MnLi₅O₄ [P1̄] | r2SCAN+U | mean local plus induced spin moment per Mn atom 4 μ_B
AcBaRb₂F₈ [I4̄m2] | r2SCAN meta-GGA | mean local plus induced spin moment per F atom 0.13 μ_B
VHfCa₂O₆ [C2/m] | r2SCAN+U | mean local plus induced spin moment per V atom 1 μ_B
SnNiZnF₆ [P312] | r2SCAN+U | mean local plus induced spin moment per Ni atom 2 μ_B
MnSc2TiO6 [P21/c] | r2SCAN+U | mean local plus induced spin moment per Mn atom 5 μ_B
FeSbO₄ [I4̄m2] | r2SCAN meta-GGA | mean local plus induced spin moment per Fe atom 4.74 μ_B
HfMnF₆ [C2/m] | r2SCAN+U+rVV10 | mean local plus induced spin moment per Mn atom 5 μ_B
Ru₂CoTa [P4/mmm] | r2SCAN meta-GGA | mean local plus induced spin moment per Co atom 1.32 μ_B
Er₂CuS₂O₁₄Te₂ [P1̄] | r2SCAN+U | mean local plus induced spin moment per Cu atom 1 μ_B
Al₃TiSc₂ [Imma] | r2SCAN meta-GGA | mean local plus induced spin moment per Ti atom 1.15 μ_B
CaVRh2 [P4/mmm] | r2SCAN meta-GGA | mean local plus induced spin moment per V atom 0.78 μ_B
VRb₂Cl₅ [Fmm2] | r2SCAN+U+rVV10 | mean local plus induced spin moment per V atom 2 μ_B
VPbTlCl₆ [P312] | r2SCAN+U+rVV10 | mean local plus induced spin moment per V atom 2 μ_B
GdSeCl [Pmmn] | r2SCAN+rVV10 | mean local plus induced spin moment per Gd atom 7 μ_B
CoHfBr6 [P-31c] | r2SCAN+U+rVV10 | mean local plus induced spin moment per Co atom 3 μ_B
Al₃CuLa₄O₁₂ [Im3̄m] | r2SCAN meta-GGA | mean local plus induced spin moment per Cu atom 2 μ_B